Calculated properties

compound & symmetry & system & functional & remark & result \\
\hline
YZr4O9 & P1 & at 7.5 GPa & DFT (r2SCAN) & - & mean density of states in a window of roughly ±0.4 eV centred on E$_{F}$ 0.278 states/eV per atom \\
Co$_{2}$Pt & P$\bar{3}$m1 & - & DFT (PBEsol) & - & mean density of states in a window of roughly ±0.4 eV centred on E$_{F}$ 0.979 states/eV per atom; spin polarization ratio near the Fermi energy -58.03 %; highest Γ-point phonon frequency of the simulation cell 303.6 1/cm; highest spin magnetic moment among all atomic sites 1.815 μB \\
VRuPt$_{2}$ & P4/mmm & - & AM05 & - & mean density of states in a window of roughly ±0.4 eV centred on E$_{F}$ 1.023 states/eV per atom; spin polarization ratio near the Fermi energy 18.29 %; highest spin magnetic moment among all atomic sites 0.382 μB \\
ZrSc2Al9 & P-3m1 & - & MS-B86bl & - & mean density of states in a window of roughly ±0.4 eV centred on E$_{F}$ 0.338 states/eV per atom \\
Ba$_{6}$AlGaO$_{10}$ & I$\bar{4}$2m & - & HISS & - & mean density of states in a window of roughly ±0.4 eV centred on E$_{F}$ 0.596 states/eV per atom \\
Si$_{2}$GeP$_{4}$ & Imma & - & optB86b-vdW & - & mean density of states in a window of roughly ±0.4 eV centred on E$_{F}$ 0.401 states/eV per atom \\
Sn2Cu & I4/mcm & - & DFT (PBEsol) & - & mean density of states in a window of roughly ±0.4 eV centred on E$_{F}$ 0.399 states/eV per atom; highest Γ-point phonon frequency of the simulation cell 142.7 1/cm \\
SnTi$_{3}$S$_{8}$ & C2/m & - & GFN1-xTB (tight binding) & doubtful: it relaxed to a cell whose proportions differ from the given one's by over 8% & mean density of states in a window of roughly ±0.4 eV centred on E$_{F}$ 0.776 states/eV per atom \\
Nb$_{10}$SnPb & C2/m & - & hybrid DFT (HSE06) & - & mean density of states in a window of roughly ±0.4 eV centred on E$_{F}$ 0.618 states/eV per atom; highest Γ-point phonon frequency of the simulation cell 245.9 1/cm \\
Bi$_{2}$Sb$_{4}$As$_{3}$Se$_{3}$ & P$\bar{1}$ & - & BEEF-vdW & - & mean density of states in a window of roughly ±0.4 eV centred on E$_{F}$ 0.464 states/eV per atom \\
Ti$_{3}$V$_{3}$C$_{5}$N & P4/mmm & - & r2SCAN+D3(BJ) & - & mean density of states in a window of roughly ±0.4 eV centred on E$_{F}$ 0.446 states/eV per atom \\
CuAgMnSbS$_{4}$ & I$\bar{4}$ & - & hybrid DFT (HSE06) & - & mean density of states in a window of roughly ±0.4 eV centred on E$_{F}$ 0.097 states/eV per atom; spin polarization ratio near the Fermi energy -43.03 %; highest spin magnetic moment among all atomic sites 4.403 μB \\
Mn$_{3}$PtAs & P$\bar{4}$m2 & - & DFT (r2SCAN) & - & mean density of states in a window of roughly ±0.4 eV centred on E$_{F}$ 0.407 states/eV per atom; highest spin magnetic moment among all atomic sites 4.190 μB \\
NbHf$_{5}$C$_{6}$ & P$\bar{3}$m1 & - & DFT (PBEsol) & - & mean density of states in a window of roughly ±0.4 eV centred on E$_{F}$ 0.211 states/eV per atom; Voigt–Reuss–Hill shear modulus 198.0 GPa; modulus of elasticity (Hill average) 473.9 GPa; c$_{11}$ 519.3 GPa; c$_{12}$ 123.2 GPa; c$_{13}$ 140.2 GPa \\
WZnAl$_{2}$ & Fmmm & - & r2SCAN+SOC & - & mean density of states in a window of roughly ±0.4 eV centred on E$_{F}$ 0.081 states/eV per atom \\
In$_{6}$N$_{3}$PAs$_{2}$ & P31m & - & DFT (PBEsol) & - & mean density of states in a window of roughly ±0.4 eV centred on E$_{F}$ 0.155 states/eV per atom; Voigt–Reuss–Hill shear modulus 26.24 GPa; modulus of elasticity (Hill average) 70.94 GPa; c$_{11}$ 110.9 GPa; c$_{12}$ 62.93 GPa; c$_{13}$ 54.86 GPa \\